La8 P1 S3 Te4 in R-3m; r2SCAN+rVV10; dNN(La–P): 2.93 Å; dNN(La–S): 2.94 Å; dNN(La–Te): 3.26 Å
ordered Cs0.5Li0.5AcSe2 in Cmcm; r2SCAN+rVV10; average volume per atom: 33 A^3/atom
GeSe2 in Ibam; r2SCAN+rVV10; average QTAIM charge of Ge: 1.05 e; average QTAIM charge of Se: -0.52 e
Cu1 Fe3 Ti4 in P4/mmm; r2SCAN meta-GGA; net magnetization: 0.044 T; degree of spin polarisation at the Fermi energy: -6 %
Nb1 Ni1 Si1 in Pnma; r2SCAN meta-GGA; product of resistivity and electron mean free path along the least favourable axis: 25.4 ×10⁻¹⁶ Ω m²
Al2 As1 Se4 in P4/nnc; HSE06 hybrid DFT; calculated smallest direct gap: 2.45 eV; calculated electronic band gap Eg with SOC included: 2.34 eV
PdAg2Ga8 in C2/m; r2SCAN meta-GGA; average Bader volume per Pd atom: 19.9 Å3; average Bader volume per Ag atom: 19.5 Å3; average Bader volume per Ga atom: 17.1 Å3
FeNi4Ir2 in C2/m; r2SCAN meta-GGA; formation energy: 0.0 eV/atom